PBE0-D3(BJ) predicts that gaseous TaHI4 has a coordination bond length Ta-H, central atom to ligand of 1.715 angstrom, a r$_{min}$(Ta–I), centre to ligand of 2.621 angstrom, a maximum Ta-I distance between the central atom and its ligands of 2.651 angstrom, a central Ta atomic charge from intrinsic atomic orbitals of 0.77 e and a QTAIM atomic charge q(Ta) at the central atom of 1.95 e.
PBEsol + Landauer transport gives Ta solute at the (10$\bar{1}$2)[1$\bar{2}$10] STGB in hcp Ru (Ru-site substitution, solute areal density 2.92 nm⁻²) (remark: the same calculation in r2SCAN missed its lab check on pure metals' clean boundaries; may not be converged) a solute-induced increase in specific grain boundary resistance of -0.005 fΩ m², a RA of 0.539 fΩ m², an average electron reflection coefficient of 48.3 % and a Landauer conductance per unit area of 0.8948 ×10¹⁵ S/m².
HISS gives interstitial O atom in the vicinity of the a-HfO$_2$/a-InGaZnO$_4$ interface (1.8 Å into the amorphous HfO2 from interface 1, bonded to 3 Hf at charge +2, bonded to 1 Ga + 2 Hf + 1 In at charge -2, Fermi level at the VBM of amorphous InGaZnO4, against O2 molecules) (remark: one site in one model; the defect moves or rebonds away from this site; not checked against measurements) a defect formation energy in charge state +1 of -1.25 eV, a defect formation energy in charge state 0 of 0.57 eV and a defect formation energy in charge state -1 of 4.16 eV.
LDA gives polar orthorhombic (Pca21) HfO2 with Sm on 12.5% of the cation sites and compensating vacancies on 3.12% of the O sites (stress-free, one quasi-random Hf28Sm4O62 cell) (remark: not checked against measurements) an orientationally averaged ε$_∞$ of 5.04.